First-principles data

Q: What does PET-OMat-S (machine-learned potential) give for RuTiHf$_{2}$N$_{4}$ in Pmmm (remark: without LO-TO splitting)?
A: The highest optical phonon frequency at Γ is 623 cm-1.

Q: What does WC give for CaCu5-type Ni$_{5}$La ((0001) in-plane biaxial strain of -0.8%)?
A: The density of electronic states g(E) within roughly 0.2 eV on either side of the Fermi level is 1.044 states/eV per atom, the spin polarisation in the vicinity of the Fermi level is -18.67 % and the maximum site-projected spin moment is 0.283 Bohr magnetons.

Q: What does WC give for GaBNP in P3m1 (at 5 GPa)?
A: The softest optical mode frequency at q = 0 (negative if unstable) is 150.8 cm-1.

Task: estimate the PET-MAD-S 1.6 (machine-learned potential) result for CaZn4Cu in Cmmm (+0.75% biaxial strain in the (001) plane).
Answer: volume 17 A^3/atom

Task: estimate the DFT-PBEsol result for PbAg$_{2}$P$_{2}$O$_{7}$ in P$\bar{1}$ (under uniaxial strain of -3% in the [100] direction, other dimensions fixed) (remark: doubtful).
Answer: hole eff. mass (directional harmonic avg.) 7.180 m_e

Q: What does SevenNet-0 (machine-learned potential) give for In$_{3}$PSb$_{2}$ in I4/mmm?
A: The c$_{11}$ is 74.58 GPa, the c$_{12}$ is 49.74 GPa, the c$_{13}$ is 33.39 GPa, the c$_{33}$ is 23.06 GPa and the c$_{44}$ is -43.55 GPa.

Task: estimate the rigid-ion Morse (force field) result for Ba3Ti2SnO9 in Cmmm (+1% biaxial strain in the (001) plane).
Answer: volume 13 A^3/atom

Task: estimate the DFT-PBEsol result for KMgBiH6 in P3m1.
Answer: calculated E$_{g}$ 2.0 eV